crystal, case, functional, remark, reaction energy per added molecule (from 3.3 to 3.9 per nm²) [eV], reaction energy per added molecule (from 3.9 to 4.6 per nm²) [eV]
Mo(110) (clean surface), "inhibitor layer of isopropanol (bound by iPrOH → C3H7O* + ½ H2), slab cell with a surface area of 1.54 nm²", rev-vdW-DF2//r2SCAN+rVV10, r2SCAN+rVV10 missed its lab check on layers' densities and losses; the full layer's count is a toss-up, -1.47, -0.58